DFT results

crystal & space group & case & method & remark & result \\
\hline
Sr2PdCu4Sb3 & C222 & Ga substituting for Sb (4-fold site), 1 in 9 & PET-OMat-S (machine-learned potential) & - & ΔE$_{sub}$ 0.63 eV \\
Zn$_{5}$Ir$_{6}$Ge & Cmmm & (010) face, d$_{slab}$ = 12.7 Å & HSE06 hybrid DFT & doubtful: it includes the strain energy of another functional's geometry & E$_{surf}$ 2.01 J m-2 \\
SnSr$_{2}$S$_{3}$Se & Ama2 & neutral interstitial hydrogen (H$_{i}$), 28 atoms per supercell & vdW-DF2 & - & theoretical max. energy gap near E$_{F}$ 1.124 eV; theoretical HOMO-LUMO gap 0.128 eV \\
NiSr$_{8}$Ba$_{6}$ & R$\bar{3}$ & (11$\bar{2}$0) face, d$_{slab}$ = 11.3 Å & DFT (PBEsol) & - & D(E) averaged from about 0.2 eV below to about 0.2 eV above E$_{F}$ 1.346 states/eV per atom \\
Ce2Pd2Pb & P4/mbm & (100) surface, 3.9 Å film & r2SCAN meta-GGA & - & E$_{surf}$ 1.32 J m-2 \\
Pd$_{9}$TaMg$_{2}$ & P4/mmm & indium dopant on a magnesium site (InMg), 1/8 substitution & HSE06 hybrid DFT & - & D(E) averaged from about 0.4 eV below to about 0.4 eV above E$_{F}$ 0.397 states/eV per atom \\
MnCuYTe$_{3}$ & Cmcm & gallium dopant on a manganese site (GaMn), 1/6 substitution & MVS & - & D(E) averaged from about 0.4 eV below to about 0.4 eV above E$_{F}$ 0.244 states/eV per atom; spin polarization P close to the Fermi level 49.31 %; total magnetic moment per cell 24.18 μB; largest atomic spin magnetic moment 4.349 μB \\
V$_{3}$S$_{2}$ & - & titanium dopant on a vanadium site (Ti$_{V}$) (13-fold site) in a sheet, 6.67% Ti doping & r2SCAN meta-GGA & doubtful & work function Φ 4.34 eV \\
Na6OTe2 & P-3m1 & - & HSE12s & - & theoretical direct gap E$_{g}$,dir 2.459 eV \\
Zn$_{4}$HgS$_{4}$Se & Imm2 & (100) face, d$_{slab}$ = 5.8 Å & r2SCAN meta-GGA & - & valence band maximum below the vacuum level 5.85 eV \\
ZnMg$_{5}$Cd$_{2}$Te$_{8}$ & Amm2 & - & mTASK & - & effective mass of electrons 0.24 m_e \\
MoCs$_{2}$Br$_{6}$ & Fm$\bar{3}$m & - & AM05 & - & D(E) averaged from about 0.4 eV below to about 0.4 eV above E$_{F}$ 0.431 states/eV per atom; spin polarization P close to the Fermi level 99.24 %; largest atomic spin magnetic moment 1.710 μB \\
Ag$_{5}$CaF$_{8}$ & I$\bar{4}$ & carbon dopant on a fluorine site (CF) (2-fold site), 1/16 substitution & HSE06 hybrid DFT & - & ΔE$_{sub}$ 5.32 eV \\
NbZrN & P4/nmm & (100) face, d$_{slab}$ = 4.9 Å & r2SCAN meta-GGA & doubtful & D(E) averaged from about 0.2 eV below to about 0.2 eV above E$_{F}$ 0.589 states/eV per atom \\
full-Heusler Co$_{2}$MnSi & - & sodium dopant on a silicon site (NaSi), 1/8 substitution & r²SCAN+rVV10 & - & D(E) averaged from about 0.4 eV below to about 0.4 eV above E$_{F}$ 0.360 states/eV per atom; spin polarization P close to the Fermi level 71.86 %; total magnetic moment per cell 37.02 μB; largest atomic spin magnetic moment 3.143 μB \\
Ga4BAs3Sb2 & R3m & (11-20) surface, 6.0 Å film & HISS & - & valence band maximum below the vacuum level 5.44 eV \\